Calculated properties

(1 0 2) Ag2W5S12 surface (P2, monoclinic); r2SCAN+rVV10; surface energy 0.86 J/m²
Ti3NbN4 (Pm-3m, cubic); r2SCAN; density 6.18 g/cm³; energy above competing phases 61 meV/atom; cohesive energy 6.68 eV/atom; states at Fermi level 0.43 per eV per atom
Bi2Mg7O10 (P21); r2SCAN+U; volume 11.4 Å³ per atom
(0 0 1) CaYNiGa3 surface (P-4m2, tetragonal), spin polarization neglected; r2SCAN; surface energy 0.49 J/m²
Pr2Ru3Ge5 (P4/mnc, tetragonal); r2SCAN; formation energy -0.67 eV per atom
half-Heusler MgNiBi; r2SCAN; formation energy -0.21 eV per atom
La3Ga2O2Br (I-4m2, tetragonal); r2SCAN+rVV10 (remark: the magnetic order is undecided); largest atomic moment 0.10 μB; magnetisation 0.02 T; size of the spin polarisation at Fermi level 7 %
Mn2FePt5 (P4/mmm); r2SCAN; volume 14.7 Å³ per atom
Ni19OsO20 (P-1, triclinic); r2SCAN+U; formation energy -1.11 eV per atom
Mg8Ni7ZnBi8 (F-43m); r2SCAN+rVV10; volume 20.1 Å³ per atom
KBa7Sc4Nb4O24 (P-43m, cubic), neutral point defect v(O), O-rich; PBEsol; formation energy 0.40 eV
(0001) B6AsN4 surface (P-3, trigonal); r2SCAN; work function 4.51 eV